First-principles data

Q: What does DFT-HSE06 give for hexagonal wurtzite Al₀.₇₅Sc₀.₂₅N with a cation-site Si fraction of 8.33% and an anion-site C fraction of 8.33% (relaxed lattice parameters and positions (zero stress), one Al₃₂Sc₁₂Si₄C₄N₄₄ SQS, no configurational averaging) (remark: the same calculation in r2SCAN+rVV10 missed its lab check)?
A: The k_t² is 18.0 %.

Q: What does LAK on r2SCAN geometries give for C-doped Ge (Fd-3m, 3.4×10²⁰ cm⁻³, 0.781 at.% substitutional C) (non-SOC calculation, ordered array of neutral impurities, host at its undoped r2SCAN lattice constants, conduction band edge defined at L) (remark: not checked against measurements)?
A: The doping-induced energy shift of the bottom level of the split CB edge manifold is -0.449 eV, the Bloch spectral weight of the lowest-lying level of the split CB edge is 9 %, the dopant-induced shift of the second-lowest CBM sublevel is -0.023 eV, the spectral weight of the second-lowest sublevel of the split CBM is 72 %, the doping-induced shift of the third-lowest CBM sublevel is 0.037 eV and the spectral weight of the third-lowest level into which the conduction band edge splits is 12 %.

Task: estimate the transition-state theory on rev-vdW-DF2//r2SCAN+rVV10 (no better than guessing on published processes) result for the initial uptake of AlCl3 after the inhibitor aniline (100 Pa; a layer with a one-molecule gap in each cell wherever it stays) on clean (110) surface of tungsten in comparison with amorphous SiO₂ bearing 4.1 OH per square nanometer (partial pressure of the precursor: 10 Pa) (remark: this method missed its lab check on sticking probabilities; first steps on ideal surfaces, not a film's selectivity; one patch of a glass that a learned potential made; the reference surface relaxed to a lower form; the slab has a lower form; this approach missed its lab check on selectivity; uptake on SiO2 may be too high; uptake on W(110) may be too high).
Answer: log10[uptake rate on W(110) / uptake rate on SiO₂] at 150 °C 0.0, log10[uptake rate on W(110) / uptake rate on SiO₂] at 250 °C 0.0 and log10[uptake rate on W(110) / uptake rate on SiO₂] at 350 °C 0.0

Q: What does r2SCAN+rVV10 give for acetylacetone (enol) adsorbed on bare α-quartz SiO2(0001), closed by siloxane bridges (coverage 0.70 per nm², intact) (remark: not checked against measurements)?
A: The adsorption energy (negative if bound) is -0.50 eV.

Q: What does DFT-r2SCAN give for an O atom (bonded to 2 In and 2 Ga; to 2 In and 1 Ga without the defect; 2.92 Å from the defect) at an O vacancy holding one H (charge +1; as H on metal; the missing O was bonded to 3 In and 1 Ga; nearest metals Ga at 1.7 Å, In at 2.2 Å, In at 2.5 Å, Ga at 3.3 Å and In at 3.4 Å) in non-crystalline In-Ga oxide of metal composition In:Ga = 3:1 (remark: not checked against measurements; a learned potential made the glass; without the cell's charged background, about 0.2 eV higher per unit of positive charge; with the core hole its sign may differ)?
A: The initial-state O 1s core-level binding energy shift relative to the O average in the defect-free film is 0.59 eV and the O 1s binding energy shift without final-state effects, relative to the same atom in the absence of the defect is 0.27 eV.

Q: What does DFT-PBEsol give for the Σ13 (431)[-111] symmetric tilt grain boundary in fluorite CoSi2 (remark: not checked against measurements; may include another fault beside the boundary; a lower structure may exist)?
A: The work of separation is 3.12 J/m2.

Task: estimate the DFT-r2SCAN result for a Si dopant on an In site complexed with a Si dopant on an In site in cubic indium oxide (defect charge +2, In site with CN = 6, host d(In–O) = 2.13–2.23 Å).
Answer: avg. Bader charge (2 O sites, 1.4 Å from defect center) -1.48 e, atoms-in-molecules (AIM) charge of one oxygen atom 2.4 Å from the defect's center -1.49 e, avg. Bader charge (3 O sites, 2.5 Å from defect center) -1.49 e, avg. Bader charge (3 In sites, 3.0 Å from defect center) 1.95 e, atoms-in-molecules (AIM) charge of one indium atom 3.1 Å from the defect's center 1.94 e and atoms-in-molecules (AIM) charge of one oxygen atom 3.2 Å from the defect's center -1.26 e

Q: What does PBE0-D3(BJ)//ωB97X-D3(BJ) give for the gas-phase dissociative electron attachment e⁻ + CF3COF → CF3 + FCO⁻ (much stretched) (parent molecule: trifluoroacetyl fluoride) (remark: not checked against measurements)?
A: The 0 K thermochemical threshold energy is 1.63 eV.

Q: What does LAK on r2SCAN geometries give for an O atom (bonded to 1 In and 3 Zn; 3.41 Å from the defect) at interstitial H (charge -1; as H on metal; nearest metals Zn at 1.6 Å, Zn at 1.7 Å, Ga at 2.7 Å, In at 2.9 Å and In at 3.3 Å) in amorphous InGaZnO4 (cooled at 3 K/ps) (remark: such values missed their lab check; a learned potential made the glass; usually not the lowest form at this charge)?
A: The NQCC C_Q for ¹⁷O is -3.04 MHz.

Task: estimate the LAK result for orthorhombic Ni₂BaP₄ (r²SCAN geometry, a < b < c setting).
Answer: specific Sharvin conductance, (111) plane 0.321 ×10¹⁵ S/m²

Q: What does harmonic transition-state theory on rev-vdW-DF2 give for the elementary step CH₃C(O)NC* + O* → CH₂C(O)NC* + OH* on Ni(111) (remark: this method missed its lab check on barriers)?
A: The log10 of the forward rate constant in s⁻¹ at 200 °C, per site at unit coverages is 0.4, the log10 of the forward rate constant in s⁻¹ at 300 °C, per site at unit coverages is 2.4, the log10 of the forward rate constant in s⁻¹ at 400 °C, per site at unit coverages is 3.9 and the log₁₀(k_−1/s⁻¹), reverse step, per site with θ = 1 for each reacting adsorbate, T = 300 °C is 10.9.

Task: estimate the r2SCAN+rVV10 result for the etch step *AlF3 + *O + HF(g) + HF(g) → *AlF3-F + *O-H + HF(g) (HF splitting its H-F bond over AlF3 and O, with a second HF as the proton's relay) on fluorinated α-Al2O3(0001), with 15.3 bridging F per nm² (1.37 nm² supercell).
Answer: Bader charge of the reacting O atom in the activated complex -1.60 e and Bader charge of the reacting Al atom in the activated complex 2.63 e

Task: estimate the DFT-r2SCAN result for bulk SiGe (F-43m) in which 0.926% of the germanium sites are occupied by antimony (impurity density 2.2×10²⁰ cm⁻³) (periodically doped ordered alloy, neutral impurities, r2SCAN cell parameters from before doping, excluding SOC) (remark: not checked against measurements).
Answer: VBM energy of the doped crystal relative to the pristine VBM, after alignment at the host cores -0.013 eV, VBM spectral weight 100 %, Sb character of the VBM 0.6 %, EC(doped) − EC(undoped) with the host cores aligned -0.022 eV, spectral weight retained by the conduction band edge 99 % and fraction of the conduction band edge state on antimony 1.6 %

Task: estimate the HSE06 ΔSCF on r2SCAN+rVV10 geometries result for an O atom (in C2H3O2; bonded to C, and to Y of the surface) of reacted acetic acid (split into C2H3O2 (on Y) and H (on O)) on C-type (bixbyite) Y₂O₃(111) without adsorbates (0.52 nm⁻² coverage) (remark: its lab check passed, but had no case like this; other products may be lower).
Answer: O 1s core-electron binding energy (CEBE) from the adsorbate-free substrate's vacuum level on a scale anchored to one measured line 536.84 eV and O 1s CLS relative to the substrate component 3.09 eV

Q: What does DLPNO-CCSD(T)/CBS//B3LYP-D4 plus ωB97M-V/SMD solvation give for water-induced Si-C bond scission in the SiF₃-CH₂SiH₃ cluster model of SiC or SiCO in aqueous solution (+3 explicit H2O, pure H2O, associative) (remark: this method missed its lab check)?
A: The maximum Gibbs energy rise from the reactants or any minimum to a later transition state at 25 °C is 164.6 kJ/mol and the log10 of the pseudo-first-order Eyring rate constant per bond in s⁻¹ at 25 °C in pure water is -16.1.

Q: What does PBE0-D3(BJ)//ωB97X-D3(BJ) give for the gas-phase dissociative electron attachment e⁻ + AlMe2(dmp) → AlMe2 + dmp⁻ (dmp: 3-dimethylaminopropyl) (remark: not checked against measurements)?
A: The 0 K thermochemical threshold energy is 4.30 eV.

Q: What does HSE06 + Boltzmann transport with a constant mean free path give for full-Heusler SnPd₂Sc (r2SCAN-relaxed structure) (remark: not checked against measurements)?
A: The relative resistivity change in a transverse magnetic field (orbital effect, averaged over three axes, B times mean free path of 100 T nm) is 0.98 %, the relative resistivity change in a transverse magnetic field (orbital effect, averaged over three axes, B times mean free path of 1000 T nm) is 31 %, the ordinary (orbital) longitudinal magnetoresistance averaged over three axes at a field–mean-free-path product of 100 T nm is 0.67 % and the ordinary (orbital) longitudinal magnetoresistance averaged over three axes at a field–mean-free-path product of 1000 T nm is 20 %.

Task: estimate the rev-vdW-DF2 result for CHNC(CH3)NC adsorbed on Ru(10-15) (remark: this method missed its lab check).
Answer: formation energy E_f with respect to gaseous CH₄, NH₃ and H₂ 3.84 eV

Q: What does ωB97M-V//r2SCAN+rVV10 give for the reaction BH3(g) → BH2* + H* (dissociative adsorption) at two neighbouring rebonded atoms at a step's foot (bare Si and bare Si) on otherwise H-covered Si(001)-2×1 with rebonded SB steps (4.73 nm² cell) (remark: not checked against measurements)?
A: The product energy referenced to the separated reactants is -2.65 eV.

Q: What does r2SCAN ΔSCF on r2SCAN+rVV10 geometries give for an O atom (in CH3O3S, which has no bond to the surface; bonded to S; accepting an H bond from O; one of 3 alike) of reacted MeSO3H (split into CH3O3S (with no bond to the surface) and H (on O)) on TiN(111), with a full layer of O in the places of the next N, and H on one O in three (coverage 1.08 per nm²) (remark: not checked against measurements; an idealized termination; other products may be lower)?
A: The initial-state part of the O 1s shift (relative to O bonded to S in gaseous MeSO3H, after adding the adsorbate-free surface's work function) is -1.31 eV.

Task: estimate the a collision-limit estimate on ωB97M(2)//PBE0-D3(BJ) result for the gas-phase reaction CHCl3 → CHCl2 + Cl (remark: not checked against measurements).
Answer: log10 of the upper limit to the high-pressure-limit rate constant (s⁻¹) at 200 °C -16.7, log10 of the upper limit to the high-pressure-limit rate constant (s⁻¹) at 300 °C -10.8 and log10 of the upper limit to the high-pressure-limit rate constant (s⁻¹) at 400 °C -6.6

Q: What does DFT-r2SCAN give for the polar Pca2₁ phase of Hf₀.₅Zr₀.₅O₂ with 6.25 cat.% Sb and compensating vacancies on 1.56% of O sites (zero stress, single Hf₁₅Zr₁₅Sb₂O₆₃ SQS, homogeneous polarization switching via the tetragonal phase) (remark: not checked against measurements; the tetragonal structure is distorted)?
A: The ferroelectric switching barrier is 54.7 meV per formula unit, the relative energy of the reversed state (initial state = 0, dopants not redistributed) is 34.6 meV per formula unit and the Ps = ΔP/2 along the c axis is 43.8 μC/cm².

Task: estimate the r2SCAN ΔSCF on HSE06 geometries result for an In atom (bonded to 6 O at 2.06 to 2.34 Å; 5.2 Å into the amorphous InGa3Zn2O8 from the interface) in a stack of amorphous InGa₃Zn₂O₈ with an amorphous Al₂O₃ overlayer (remark: atoms' shifts narrowly missed their lab check; one small model of the interface).
Answer: In 3d XPS peak shift towards higher binding energy from the average position inside the amorphous InGa₃Zn₂O₈ -0.34 eV

Task: estimate the r2SCAN+rVV10 result for Hf₀.₅Zr₀.₅O₂ (polar orthorhombic, No. 29) doped with Ba and Ta on 6.25% and 12.5% of the cation sites respectively (relaxed lattice parameters and positions (zero stress), one Hf₁₃Zr₁₃Ta₄Ba₂O₆₄ SQS, no configurational averaging).
Answer: mean net Bader charge of Ta 3.03 e, mean net Bader charge of Hf 2.72 e, mean net Bader charge of Zr 2.68 e, mean net Bader charge of Ba 1.53 e and mean net Bader charge of O -1.34 e

Q: What does optB88-vdW//rev-vdW-DF2 give for NHN* → N₂* + H* on Mo(321) (remark: not checked against measurements)?
A: The surface reaction energy ΔE, each adsorbate in its own cell is -0.93 eV.

Task: estimate the DD-PBE0 on HSE06 geometries result for a Si dopant on a Hf site complexed with H at an interstitial site in m-hafnium oxide (charge 0, spin 1/2, about C1 symmetry, nucleus: Si with 3 O at 1.64 to 1.67 Å, part of the defect and with the most spin) (remark: this charge is never the stable one).
Answer: Voronoi spin population of the atom 0.379 electrons

Q: What does DFT (LDA) give for tetragonal (P42/nmc) Hf0.5Zr0.5O2 with In on 6.25% of the cation sites and Ta on 6.25% of the cation sites (stress-free, one quasi-random Hf14Zr14In2Ta2O64 cell) (remark: the same calculation in r2SCAN+rVV10 missed its lab check)?
A: The total energy difference with respect to the polar Pca2_1 polymorph is 43.7 meV per formula unit.

Task: estimate the r2SCAN + Boltzmann transport with a constant mean free path result for orthorhombic Al₄Sr₁₀Si₆O (space group Immm) (r²SCAN geometry, a < b < c setting) (remark: this method missed its lab check; the mean Hall coefficient's sign depends on the scattering that is assumed; so anisotropic that a polycrystal's value can lie far from the mean; numerically unsure, as it hardly conducts in one direction).
Answer: weak-field ordinary Hall coefficient at 295 K with the magnetic field along the a axis 435 ×10⁻¹⁰ m³/C, weak-field ordinary Hall coefficient at 295 K with the magnetic field along the b axis 2.30 ×10⁻¹⁰ m³/C, low-field ordinary Hall coefficient RH at 295 K for B ∥ c 10.4 ×10⁻¹⁰ m³/C and low-field ordinary Hall constant at 295 K, averaged over field directions (positive if hole-like) 149 ×10⁻¹⁰ m³/C

Task: estimate the harmonic transition-state theory on optB88-vdW//rev-vdW-DF2 result for the formation of Al(Me-amd)(CH₃)* and CH₃* from Al(Me-amd)(CH₃)₂* at the Al/Ir-terminated (110) surface of IrAl (Me-amd: N,N'-dimethylacetamidinate) (remark: the same calculation in rev-vdW-DF2 missed its lab check on barriers; the barrier may be too low, as DFT didn't follow the whole path).
Answer: base-10 logarithm of the forward reaction rate constant in s⁻¹ at 200 °C 7.6, base-10 logarithm of the forward reaction rate constant in s⁻¹ at 300 °C 8.4, base-10 logarithm of the forward reaction rate constant in s⁻¹ at 400 °C 9.0, log₁₀(k_−1/s⁻¹), reverse step, per site with θ = 1 for each reacting adsorbate, T = 300 °C 2.3 and log10 of the reactive sticking coefficient at 300 °C 0.0

Task: estimate the r2SCAN with half a core hole result for an O atom (neighbours Ga at 1.90 Å (which has 5 O), Zn at 1.91 Å (4 O), Zn at 2.12 Å (5 O), In at 2.16 Å (6 O)) in a-InGaZnO (In:Ga:Zn = 3:1:1) (pristine, quenched model 1, 1 eV broadening, energies calibrated against the measured ZnO peak) (remark: such values missed their lab check; a learned potential made the glass).
Answer: O K-edge absorption threshold (taken at a cross-section of 0.25 Mb) 532.46 eV, absorption-weighted mean photon energy ⟨E⟩ at the O K edge from 528 to 548 eV 538.74 eV, 1st peak energy in O K-XANES (of 2 peaks) 537.2 eV and O K-edge photoabsorption peak location (no. 2 of 2) 539.6 eV

Q: What does rev-vdW-DF2 with spin-orbit coupling give for a 5-layer stack of H-MoTe2 in AbA BcB CaC AbA BcB stacking (site order: bottom to top, uppercase = anion) (remark: not checked against measurements)?
A: The calculated bandgap energy is 0.66 eV.

Task: estimate the PBE0-D3(BJ)//ωB97X-D3(BJ) result for gas-phase Si(SiH₃)Cl fragmentation yielding SiCl and SiH₃ (remark: not checked against measurements).
Answer: 0 K bond dissociation energy 2.37 eV